Co on the Sc site at the coincidence interface between Al3Sc(111) and N-terminated TaN(0001) in the WC structure, most stable site, one solute atom per 0.87 nm², matched at 1:4 surface cells, rotated by 0°, TaN strained by -1.6% and -1.6%
functional: r²SCAN
remark: an idealized interface, with no sites tried inside the TaN
shortest Co-Al distance from the solute: 2.23 Å
shortest Co-N distance from the solute: 2.87 Å
Bader charge of the Co solute: -3.96 e
Hirshfeld magnetic moment of the Co solute: 0.00 μB
Voronoi volume of the Co solute: 12.0 Å³